zincblende gallium monophosphide (space group F-43m, #216), H_i-Va_P, charge +1, spin 1/2, about Cs symmetry, nucleus: Ga with 4 P at 2.36 to 2.38 Å, 3.87 Å from the atom with the most spin, mean of 2 alike | HSE06 (remark: this charge is never the stable one; the isotropic part lacks core polarization) | isotropic hyperfine parameter a(⁶⁹Ga) 72.5 MHz | ⁶⁹Ga anisotropic hyperfine parameter b (A∥ = a + 2b) 3.53 MHz
α-gallium mononitride, Va_Ga-Be_Ga, charge -1, spin 3/2, about C1 symmetry, nucleus: Ga with 4 N at 1.93 to 1.96 Å, 1.93 Å from the atom with the most spin | r2SCAN on HSE06 geometries (remark: the isotropic part lacks core polarization; in a test radical the isotropic part was over 25% off the all-electron value) | isotropic hyperfine parameter a(⁶⁹Ga) -41.3 MHz | ⁶⁹Ga anisotropic hyperfine parameter b (A∥ = a + 2b) 0.67 MHz
β-Ga2O3 (space group C2/m), Mg on Ga's site next to S on O's site, charge 0, spin 1/2, on the O site with 3 Ga at a mean 1.91 Å and the Ga site with 6 O at a mean 2.00 Å, about C1 symmetry, nucleus: Ga with 5 O at 1.93 to 2.08 Å and 1 S at 2.33 Å, 2.33 Å from the atom with the most spin | HSE06 (remark: this charge is never the stable one; the isotropic part lacks core polarization) | isotropic hyperfine parameter a(⁶⁹Ga) -41.3 MHz | ⁶⁹Ga anisotropic hyperfine parameter b (A∥ = a + 2b) -0.77 MHz
diamond cubic elemental silicon (space group Fd-3m, #227), Ni_i-Ga_Si, charge 0, spin 1/2, about Cs symmetry, nucleus: Ga with 4 Si at 2.36 to 2.55 Å and 1 Ni at 2.37 Å, part of the defect, 2.37 Å from the atom with the most spin | HSE06 (remark: the isotropic part lacks core polarization) | isotropic hyperfine parameter a(⁶⁹Ga) 3.29 MHz | ⁶⁹Ga anisotropic hyperfine parameter b (A∥ = a + 2b) 34.4 MHz
zincblende gallium monoarsenide (space group F-43m, #216), Pd_Ga, charge 0, spin 3/2, about Td symmetry, nucleus: Ga with 4 As at 2.45 Å, 6.94 Å from the atom with the most spin, mean of 12 alike | DD-PBE0 on HSE06 geometries (remark: the ground state is unsure; the isotropic part lacks core polarization) | isotropic hyperfine parameter a(⁶⁹Ga) -2.44 MHz | ⁶⁹Ga anisotropic hyperfine parameter b (A∥ = a + 2b) -0.07 MHz
indium gallium zinc oxide (InGaZnO4) (space group P2/m, #10), vanadium dopant on a gallium site, Ga and Zn ordered in rows, charge 0, spin 1, about Cs symmetry, nucleus: Ga with 5 O at 1.87 to 2.17 Å, 3.32 Å from the atom with the most spin, mean of 2 alike | r2SCAN on HSE06 geometries (remark: the isotropic part lacks core polarization; in a test radical the isotropic part was over 25% off the all-electron value) | isotropic hyperfine parameter a(⁶⁹Ga) 13.1 MHz | ⁶⁹Ga anisotropic hyperfine parameter b (A∥ = a + 2b) 0.62 MHz